DFT results

corundum (Al2O3), (Va_O + Ga_Al) complex, charge +1, spin 1/2, about C1 symmetry, nucleus: O with 3 Al at 1.85 to 1.98 Å and 1 Ga at 2.03 Å, 2.03 Å from the atom with the most spin by DD-PBE0 on HSE06 geometries (remark: this charge is never the stable one) => isotropic part of the ¹⁷O hyperfine tensor -24.0 MHz, ¹⁷O dipolar hyperfine coupling T (A∥ = a_iso + 2T) -7.48 MHz, ¹⁷O nuclear quadrupole coupling e²Qq/h 1.99 MHz, integrated spin magnetization in the atom's Voronoi volume 0.048 electrons
monoclinic HfO2 (space group P21/c), C on O's site next to Ta on Hf's site, charge +2, spin 1/2, on the O site with 3 Hf at a mean 2.08 Å, about C1 symmetry, nucleus: O with 3 Hf at 2.05 to 2.10 Å, 2.8 Å from the atom with the most spin by PBEsol on HSE06 geometries => isotropic part of the ¹⁷O hyperfine tensor -7.11 MHz, ¹⁷O dipolar hyperfine coupling T (A∥ = a_iso + 2T) -3.57 MHz, ¹⁷O nuclear quadrupole coupling e²Qq/h -0.59 MHz, integrated spin magnetization in the atom's Voronoi volume 0.024 electrons
monoclinic ZrO2 (space group P2_1/c), (Y_Zr + N_O) complex, charge -1, spin 1/2, on the O site with 4 Zr at a mean 2.21 Å, about C1 symmetry, nucleus: O with 2 Zr at 2.01 to 2.10 Å and 1 Y at 2.18 Å, 2.68 Å from the atom with the most spin by r²SCAN on HSE06 geometries (remark: this charge is never the stable one; in a test radical the isotropic part was over 25% off the all-electron value) => isotropic part of the ¹⁷O hyperfine tensor -8.75 MHz, ¹⁷O dipolar hyperfine coupling T (A∥ = a_iso + 2T) -5.33 MHz
ordered Hf0.5Zr0.5O2 (space group Pc), (N_O + Ga_Hf) complex, polar orthorhombic phase, Hf and Zr in alternate (001) planes, charge +1, spin 1/2, on the O site with 2 Hf and 1 Zr at a mean 2.11 Å, about C1 symmetry, nucleus: O with 1 N at 1.38 Å, 1 Hf at 2.14 Å and 1 Zr at 2.31 Å, 1.38 Å from the atom with the most spin by DD-PBE0 on HSE06 geometries => isotropic part of the ¹⁷O hyperfine tensor -9.08 MHz, ¹⁷O dipolar hyperfine coupling T (A∥ = a_iso + 2T) -23.2 MHz, ¹⁷O nuclear quadrupole coupling e²Qq/h -11.8 MHz, integrated spin magnetization in the atom's Voronoi volume 0.126 electrons
alpha-quartz SiO2, (S_O + C_Si) complex, charge +1, spin 1/2, about C1 symmetry, nucleus: O with 2 Si at 1.61 Å, 3.29 Å from the atom with the most spin by DD-PBE0 on HSE06 geometries => isotropic part of the ¹⁷O hyperfine tensor -6.71 MHz, ¹⁷O dipolar hyperfine coupling T (A∥ = a_iso + 2T) -1.60 MHz, ¹⁷O nuclear quadrupole coupling e²Qq/h -5.38 MHz, integrated spin magnetization in the atom's Voronoi volume 0.015 electrons
MgO, Co_Mg, charge 0, spin 3/2, about D2h symmetry, nucleus: O with 5 Mg at 2.09 to 2.10 Å and 1 Co at 2.12 Å, 2.12 Å from the atom with the most spin, mean of 2 alike by r²SCAN on HSE06 geometries (remark: in a test radical the isotropic part was over 25% off the all-electron value) => isotropic part of the ¹⁷O hyperfine tensor -13.2 MHz, ¹⁷O dipolar hyperfine coupling T (A∥ = a_iso + 2T) -2.84 MHz